Calculated properties

Crystal & Symmetry & Theory & Result \\
\hline
Sr6PdPt & R-3, no. 148 & r²SCAN & shear modulus 10.9 GPa; Young's modulus 27.5 GPa; Poisson ratio 0.26; density 3.98 g/cm³; hydrostatic bulk modulus 19.1 GPa; universal anisotropy index 0.32 \\
EuCuTeF & P4/nmm, no. 129 & r2SCAN shifted to the HSE06 gap & refractive index at 589 nm (across c) 2.85; refractive index at 589 nm (along c) 2.71 \\